## tetragonal AgPdAuF6(1 0 1) (space group P42nm), outermost layer AgF, subsurface F, from the bulk band edges
r2SCAN meta-GGA results
ionization potential: 7.54 eV

## rhombohedral Bi6SeO12(10-11) (space group R-3), outermost layer O, subsurface Bi, from the bulk band edges
r2SCAN meta-GGA results
ionization potential: 5.98 eV

## orthorhombic Sr6Pt(CN2)2N3(1 1 0) (space group P21212), outermost layer 2 Sr, subsurface N, C, Sr, N, 2 N, N, Sr, C, N, 2 Sr, Sr, N, Sr, N and 2 N, from the bulk band edges
HSE06 hybrid DFT results
ionization potential: 3.15 eV

## orthorhombic MgGaVO4(1 1 0) (space group Imma), outermost layer half a plane of Ga, subsurface MgVO4, from the bulk band edges
r2SCAN+U results
ionization potential: 5.19 eV

## tetragonal Ag2GaBS4(1 0 2) (space group I-4), outermost layer S, subsurface Ag2GaBS, from the bulk band edges
HSE06 hybrid DFT results
ionization potential: 6.43 eV

## monoclinic Zn3Mo2O9(0 1 0) (space group P21/m), outermost layer half a plane of Zn, subsurface 2 O, from the bulk band edges
r2SCAN meta-GGA results
ionization potential: 7.07 eV

## tetragonal scheelite BVO(1 1 2), outermost layer O, subsurface O, from the bulk band edges
r2SCAN meta-GGA results
ionization potential: 7.14 eV

## α-ruthenium tetraphosphide(0 1 0) (space group P21/c), outermost layer P, subsurface P and Ru, from the bulk band edges
HSE06 hybrid DFT results
ionization potential: 5.65 eV

## orthorhombic Be2PN3(0 1 0) (space group Cmc21), outermost layer Be2PN3, subsurface Be2PN3, from the bulk band edges
r2SCAN meta-GGA results
ionization potential: 6.81 eV

## orthorhombic Tl2AlF5(0 1 0) (space group Cmcm), outermost layer half a plane of Tl, subsurface F, from the bulk band edges
r2SCAN meta-GGA results
ionization potential: 6.46 eV

## orthorhombic HgCdTe2(0 1 0) (space group Pmn21), outermost layer HgTe, subsurface HgTe, from the bulk band edges
r2SCAN+rVV10 results
ionization potential: 5.20 eV

## double perovskite Sr2InOsO6(0 0 1), outermost layer O, subsurface 2 Sr, from the bulk band edges
HSE06 hybrid DFT results
ionization potential: 3.73 eV

## tetragonal Zn4BeS5(1 0 0) (space group I-4m2), outermost layer Zn4BeS5, subsurface Zn4BeS5, from the bulk band edges
r2SCAN meta-GGA results
ionization potential: 6.32 eV

## orthorhombic MgNiO3(1 0 0) (space group Pnma), outermost layer 2 O, subsurface Mg, from the bulk band edges
r2SCAN+U results
ionization potential: 7.08 eV

## monoclinic CsUO2(SeO3)Cl(0 1 0) (space group P21/c), outermost layer Cl, subsurface O, O, USe, 2 O and O, from the bulk band edges
r2SCAN meta-GGA results
ionization potential: 8.76 eV

## monoclinic Zn2Si2AsP3(1 0 0) (space group C2), outermost layer half a plane of P, subsurface ZnSi, from the bulk band edges
r2SCAN meta-GGA results
ionization potential: 5.81 eV